Within PBEsol, rhombohedral CoGe (cobalt monogermanide) (R-3m) is found to have an average DOS within approximately ±0.2 eV of the Fermi level of 0.821 states/eV per atom, an average Fermi velocity of 3.478 10⁵ m/s, a DOS spin polarization near E_F of -18.77 % and a largest on-site spin moment of 0.248 μB.
Within MACE-MPA-0 (machine-learned potential), trigonal Ga3InAl2As6 (P31m) (+0.8% biaxial strain in the (0001) plane) is found to have an atomic volume of 25 Å^3/atom.
Within r²SCAN+rVV10, In2SeS (P-6m2) is found to have a theoretical band gap of 0.9 eV.
Within HSE06, a 2D slab of ZrSe2 (zirconium diselenide) is found to have an ionization energy of 6.0 eV.